Computed values

At the TASK level, Cd₃ZnSe₄ [P3m1] (-2.25% (0001) biaxial strain, out-of-plane dimension fixed) shows a theoretical bandgap of 2.13 eV.

According to DFT-LDA, lithium indium ditelluride (LiInTe₂) [P3m1] has a theoretical bandgap of 0.00 eV. When LiInTe2 (chalcopyrite, I-42d) is measured, the band gap is 1.46 eV.

According to PW91, KNaNiF4 [I4mm] (+1% uniaxial strain along [110]) has a theoretical bandgap of 0.84 eV.

At the vdW-DF-cx level, SbAlO3 [P4mm] shows a theoretical bandgap of 1.03 eV.

According to GGA-PBE, MnRuPt₃Ni₃ [P4mm] (biaxially strained by +3% in the (001) plane) has a theoretical bandgap of 0.00 eV.

At the HSE03 level, copper antimony ditelluride (CuSbTe₂) [R-3m] shows a theoretical bandgap of 0.00 eV.

According to B3LYP, GaAlAsP [Pmm2] (3 GPa) has a theoretical bandgap of 2.47 eV.

According to r²SCAN, Hf₂NbN₃ [I4/mmm] (-1.2% strain applied along the [001] axis) has a theoretical bandgap of 0.00 eV.